First-principles data

r²SCAN on r²SCAN+rVV10 geometries run on bare (001) surface of C54-TiSi2, surface Ti atom (bonded to 8 Si, and to Cl of the adsorbate; 0.1 Å above the adsorbate-free surface's top heavy atom) beside intact adsorbed MoO2Cl2, coverage = 0.64/nm2 (remark: the thin slab distorts; the surface is metastable, as it has a lower form; partly dissociated, with a bond stretched by over 18%; at best metastable, as a reacted form is lower) finished: Bader charge of Ti (ground state) = 1.31 e, Bader charge of Ti (with the core hole, counting its charge) = 0.92 e
r²SCAN on r²SCAN+rVV10 geometries run on clean TiN(100), surface Ti atom (bonded to 5 N, and to C of the adsorbate; 0.1 Å below the adsorbate-free surface's top heavy atom; one of 2 alike) beside intact adsorbed AlMe3, coverage = 0.86/nm2 finished: Bader charge of Ti (ground state) = 1.82 e, Bader charge of Ti (with the core hole, counting its charge) = 1.44 e
r2SCAN run on anatase TiO2 (space group I41/amd), vacancy of O next to a vacancy of Ti, charge -2 (remark: HSE06 may give another structure) finished: Bader charge of Ti (mean over 2 atoms 3.8 Å from the defect's centre) = 2.29 e, Bader charge of Ti (one atom 4.7 Å from the defect's centre) = 2.29 e
r²SCAN (VASP) run on Al (space group No. 225), substitutional Ti solute on the Al site at a coherent (111) twin boundary finished: Bader charge of Ti (on the site nearest the fault plane) = 1.0 e, shortest Ti-Al distance (on the site nearest the fault plane) = 2.808 Å, displacement of Ti off its site (on the site nearest the fault plane) = 0.00 Å, Bader charge of Ti (far from the fault) = 1.0 e, shortest Ti-Al distance (far from the fault) = 2.805 Å, displacement of Ti off its site (far from the fault) = 0.00 Å